Simulation summary

According to r2SCAN, SrGe2As2 (R-3m) has a net magnetization of 0.0 μB/atom.
According to Boltzmann equation in r2SCAN, Cs2Cd2InAlTe6 (C2) has a mode-averaged phonon linewidth normalized by frequency at 300 K with the r2SCAN meta-GGA of 9.1 %.